First-principles data

Compound; Space group; Method; Resistivity–mean free path product along the worst axis [×10⁻¹⁶ Ω m²]
SrPt2In2; P21/m; DFT (r2SCAN); 31.8